First-principles data

| Formula | Symmetry | System | Method | Ionization potential [eV] |
|---|---|---|---|---|
| (0 1 1) triclinic K2In2B2P4O18H2 surface | P-1 | terminated by O over K, from the bulk band edges | DFT-r2SCAN | 7.27 |
| (1 0 1) triclinic Te3SeO8 surface | P-1 | terminated by O over O, Se, O, Te (out of Te2O), TeO (out of Te2O), 2 O, O, O and Te, from the bulk band edges | r2SCAN+rVV10 | 6.56 |
| (1 0 -1) monoclinic RuGaCa2O6 surface | P21/c | terminated by 2 O over O, from the bulk band edges | DFT-HSE06 | 6.74 |
| Ca2RhNbO6 | P21/c | (010) surface, ending in half a plane of O over half a plane of O, Ca, O, RhNb, O, Ca, 2 O, 2 O and Ca, from the bulk band edges | DFT-HSE06 | 7.02 |
| (1 -1 1) triclinic AuBiCl6 surface | P-1 | terminated by Cl over a half-occupied layer of Au and 3 Cl, from the bulk band edges | DFT-HSE06 | 8.67 |
| BaGd2PdO5 | P4/mbm | (001) surface, ending in half a plane of O over BaPd, from the bulk band edges | DFT-r2SCAN | 5.59 |
| (1 2 -1) monoclinic WLa3O7 surface | P21/m | terminated by a half-occupied layer of O over O and O, from the bulk band edges | DFT-HSE06 | 3.53 |
| (1 0 2) tetragonal CuSrSF surface | P4/nmm | terminated by CuF over SrS, from the bulk band edges | DFT-HSE06 | 4.25 |
| Ba3GeO | Pnma | (010) surface, ending in half a plane of Ba over BaGe, from the bulk band edges | r2SCAN+rVV10 | 2.23 |
| (0001) hexagonal Nb2Cs3Br9 surface | P63/mmc | terminated by Cs over 3 Br, from the bulk band edges | DFT-HSE06 | 4.73 |
| (0 0 1) tetragonal CdMgSi2As4 surface | I-4 | terminated by a half-occupied layer of As over MgSi, from the bulk band edges | DFT-HSE06 | 5.73 |
| Ba3BAsS7 | Pnma | (010) surface, ending in half a plane of S over half a plane of S and Ba3BAsS3, from the bulk band edges | DFT-HSE06 | 6.35 |